First-principles data

the second transition state in the aqueous cleavage of the Si-N bond of Si(NH2)F2-N(SiH3)2 (a cluster model of silicon nitride) by HO2⁻ (keeping its O-O bond), 3 further explicit waters, etchant at 1 mol/L, associative path; at this point: 2 H transfers by ωB97M-V/SMD//B3LYP-D4 => Wiberg bond index of the Si–N bond to the leaving group 0.75, IAO-derived charge of the silicon center 1.89 e, leaving N atom charge (IAO) -1.32 e